r²SCAN run on hexagonal MgZn3O4 in P63mc, #186 finished: crystal density = 4.99 g/cc, energy relative to the most stable decomposition products = 25 meV per atom, cohesive energy = 4.11 eV atom⁻¹
r²SCAN run on orthorhombic Ta3Mo8N18 in Amm2, #38 finished: crystal density = 8.35 g/cc, energy relative to the most stable decomposition products = 63 meV per atom, cohesive energy = 6.02 eV atom⁻¹, density of states at the Fermi level = 0.24 per eV per atom
r²SCAN+U run on calcite-type strontium carbonate finished: crystal density = 3.40 g/cc, energy relative to the most stable decomposition products = 53 meV per atom [observed: SrCO3 (strontianite, Pnma): density = 3.7 g/cm³ (298 K)]
r²SCAN+U run on orthorhombic vanadia in Pnnm, #58 finished: crystal density = 3.31 g/cc, energy relative to the most stable decomposition products = 9 meV per atom [observed: V2O5 (Pmmn): density = 3367 kg/m³, or 3.367 g/cm³ (298 K)]
r²SCAN+rVV10 run on (H3O)4(N2O5)(NO3)4 in C2 finished: crystal density = 1.85 g/cc, energy relative to the most stable decomposition products = 20 meV per atom, cohesive energy = 3.62 eV atom⁻¹
r²SCAN run on orthorhombic Co2GeAs in Pmn21, #31 finished: crystal density = 8.52 g/cc, energy relative to the most stable decomposition products = -11 meV per atom, cohesive energy = 4.22 eV atom⁻¹, density of states at the Fermi level = 0.21 per eV per atom
r²SCAN run on Ba3Nb2O8 in R-3 finished: crystal density = 5.31 g/cc, cohesive energy = 6.37 eV atom⁻¹
r²SCAN+rVV10 run on Cd2ZnTe2Se in Cmc21 finished: crystal density = 5.74 g/cc, energy relative to the most stable decomposition products = 30 meV per atom, cohesive energy = 2.60 eV atom⁻¹
r²SCAN+rVV10 run on tetragonal Tl2Ag2TiTe4 in P42/mcm, #132 finished: crystal density = 6.94 g/cc, cohesive energy = 3.31 eV atom⁻¹
r²SCAN run on monoclinic Ba24Zr3RuO31S in Cm, #8 finished: crystal density = 5.48 g/cc, cohesive energy = 5.52 eV atom⁻¹
r²SCAN run on trigonal MgHfN2 in P3m1, #156 finished: crystal density = 7.71 g/cc, cohesive energy = 5.98 eV atom⁻¹
r²SCAN run on tetragonal Ta2NbOs2 in I4/mmm, #139 finished: crystal density = 16.85 g/cc, energy relative to the most stable decomposition products = 110 meV per atom, cohesive energy = 7.99 eV atom⁻¹, density of states at the Fermi level = 0.78 per eV per atom
r²SCAN run on rhombohedral NaNdS2 in R-3m, #166 finished: crystal density = 3.93 g/cc, energy relative to the most stable decomposition products = -88 meV per atom
r²SCAN+rVV10 run on monoclinic Li2VF6 in C2/m, #12 finished: crystal density = 3.15 g/cc, energy relative to the most stable decomposition products = 25 meV per atom, cohesive energy = 4.71 eV atom⁻¹
r²SCAN+rVV10 run on GeSi3C4 in P63mc finished: crystal density = 3.98 g/cc, energy relative to the most stable decomposition products = 91 meV per atom, cohesive energy = 6.32 eV atom⁻¹
r²SCAN+rVV10 run on Tl3CaHgTa3O14 in R-3m finished: crystal density = 9.31 g/cc, energy relative to the most stable decomposition products = 20 meV per atom, cohesive energy = 5.59 eV atom⁻¹
r²SCAN run on rhombohedral Sc2Hf2N3 in R-3m, #166 finished: crystal density = 8.84 g/cc, energy relative to the most stable decomposition products = 34 meV per atom, cohesive energy = 6.85 eV atom⁻¹, density of states at the Fermi level = 0.34 per eV per atom
r²SCAN run on YCdTiO4F in Pnma finished: crystal density = 5.03 g/cc, energy relative to the most stable decomposition products = 69 meV per atom, cohesive energy = 5.87 eV atom⁻¹
optB86b-vdW run on hexagonal germanium monosulfide in P63mc, #186 finished: crystal density = 4.04 g/cc, energy relative to the most stable decomposition products = 31 meV per atom [observed: GeS (amorphous): density = 3.31 g/cm³]
r²SCAN run on Li2PtSi3 in P63/mmc finished: crystal density = 5.64 g/cc, energy relative to the most stable decomposition products = -57 meV per atom, cohesive energy = 4.33 eV atom⁻¹, density of states at the Fermi level = 0.03 per eV per atom
r²SCAN run on Mg4Ag11Be in Amm2 finished: crystal density = 7.88 g/cc, energy relative to the most stable decomposition products = 58 meV per atom, cohesive energy = 2.71 eV atom⁻¹, density of states at the Fermi level = 0.25 per eV per atom
r²SCAN+rVV10 run on tetragonal Ac3GeTe2 in I4/mmm, #139 finished: crystal density = 7.63 g/cc, energy relative to the most stable decomposition products = 54 meV per atom, cohesive energy = 4.99 eV atom⁻¹, density of states at the Fermi level = 0.44 per eV per atom
r²SCAN run on WSi in P213 finished: crystal density = 12.26 g/cc, energy relative to the most stable decomposition products = 78 meV per atom, cohesive energy = 6.48 eV atom⁻¹, density of states at the Fermi level = 0.52 per eV per atom
r²SCAN run on Ti3WGe4Sb2Te2 in P4mm finished: crystal density = 8.20 g/cc, energy relative to the most stable decomposition products = 104 meV per atom, cohesive energy = 4.26 eV atom⁻¹, density of states at the Fermi level = 0.39 per eV per atom
r²SCAN+rVV10 run on orthorhombic Ag2HgSnTe4 in Pmn21, #31 finished: crystal density = 6.52 g/cc, energy relative to the most stable decomposition products = 22 meV per atom, cohesive energy = 2.71 eV atom⁻¹, density of states at the Fermi level = 0.00 per eV per atom
r²SCAN+U run on tetragonal Na2V3O8 in P4bm, #100 finished: crystal density = 2.86 g/cc, energy relative to the most stable decomposition products = 57 meV per atom
r²SCAN run on tetragonal Ni5Fe4Te4 in I4/m, #87 finished: crystal density = 7.63 g/cc, energy relative to the most stable decomposition products = 218 meV per atom, cohesive energy = 3.86 eV atom⁻¹, density of states at the Fermi level = 0.60 per eV per atom
r²SCAN+U run on β-magnesium molybdate finished: crystal density = 3.81 g/cc, energy relative to the most stable decomposition products = -45 meV per atom
r²SCAN run on orthorhombic Sc4Os3In in Cmmm, #65 finished: crystal density = 10.18 g/cc, energy relative to the most stable decomposition products = 26 meV per atom, cohesive energy = 5.84 eV atom⁻¹, density of states at the Fermi level = 0.45 per eV per atom
r²SCAN run on orthorhombic HfTaCo3Ga in Cmc21, #36 finished: crystal density = 12.27 g/cc, energy relative to the most stable decomposition products = 135 meV per atom, cohesive energy = 5.47 eV atom⁻¹, density of states at the Fermi level = 0.86 per eV per atom
r²SCAN+rVV10 run on orthorhombic Cs2HgCd2Te4 in Ibam, #72 finished: crystal density = 5.84 g/cc, cohesive energy = 2.45 eV atom⁻¹
r²SCAN+rVV10 run on rhombohedral Sn8TeS7 in R3, #146 finished: crystal density = 5.05 g/cc, energy relative to the most stable decomposition products = 62 meV per atom, cohesive energy = 3.67 eV atom⁻¹